First-principles data

Q: What does DFT-r2SCAN give for Sr2V2AsO3 (P4/nmm)?
A: The volume is 15.3 Å³/atom.

Task: estimate the DFT-r2SCAN result for InAlO3 (R3c).
Answer: ρ_calc 6.21 g/cc, energy relative to the most stable decomposition products 61 meV atom⁻¹ and cohesive energy 5.41 eV per atom

Task: estimate the DFT-r2SCAN result for monoclinic As₃Se₆Y₇ (C2/m).
Answer: ρ_calc 5.24 g/cc, energy relative to the most stable decomposition products 64 meV atom⁻¹ and cohesive energy 5.28 eV per atom

Task: estimate the QSGW result for orthorhombic InLaN₂ (Pna2₁).
Answer: smallest direct gap from quasiparticle self-consistent GW 2.97 eV

Q: What does r²SCAN+rVV10 give for orthorhombic Ag₂PdSe (Cmcm)?
A: The ρ_calc is 9.21 g/cc, the energy relative to the most stable decomposition products is 43 meV atom⁻¹, the cohesive energy is 3.53 eV per atom and the total DOS at the Fermi energy is 0.12 per eV per atom.

Q: What does DFT-r2SCAN give for cubic Cu₃NaO₁₂Ta₂Ti₂ (Pn3̄)?
A: The compression modulus is 226 GPa.

Q: What does DFT-r2SCAN give for monoclinic HfK₂S₄SeZn₂ (C2/c)?
A: The ρ_calc is 4.06 g/cc, the energy relative to the most stable decomposition products is 34 meV atom⁻¹ and the cohesive energy is 3.91 eV per atom.

Task: estimate the DFT-r2SCAN result for hexagonal CdOZr₂ (P6₃/mmc).
Answer: volume 17.4 Å³/atom

Task: estimate the r²SCAN+D4 result for monoclinic Bi₂Ge₃Te₆ (C2/m).
Answer: ρ_calc 6.65 g/cc and energy relative to the most stable decomposition products 75 meV atom⁻¹
Measurements on Bi2Ge3Te6 (trigonal, R-3m) find a density of 7.111 g/cm³ (calculated from lattice parameters).

Task: estimate the the study of a defect (r²SCAN, along one configuration coordinate) result for arsenic incorporated on the selenium sublattice in orthorhombic Na₄Se₅Zn₃ (Pnma).
Answer: defect Huang-Rhys factor S 25.5

Task: estimate the band alignment in G0W0 (on r²SCAN's bands) result for the rhombohedral Cl₆Li₂Ti (0001) surface (R3̄).
Answer: G0W0 ionization potential 9.57 eV and G0W0 electron affinity 5.15 eV

Task: estimate the DFT-r2SCAN result for the tetragonal Ge₄Zr₅ (100) surface (P4₁2₁2).
Answer: WF 3.96 eV

Q: What does DFT-r2SCAN give for Ru3BeGaSi (P3m1)?
A: The volume is 12.2 Å³/atom.

Task: estimate the DFT-r2SCAN result for CaRh2ZnP (P4/nmm).
Answer: formation energy per atom -0.88 eV per atom

Task: estimate the the study of a defect (r²SCAN+rVV10, against HSE06's band edges) result for As on Se's site in SiSe2 (I-42d).
Answer: defect formation energy for a midgap Fermi level, minimized over the allowed atomic chemical potentials 0.94 eV

Task: estimate the HSE06 with spin-orbit coupling where it matters, at 300 K result for orthorhombic Cd₂PbS₃ (Pmn2₁) (carriers: holes).
Answer: m*_DOS,h (HSE06) 2.00 m₀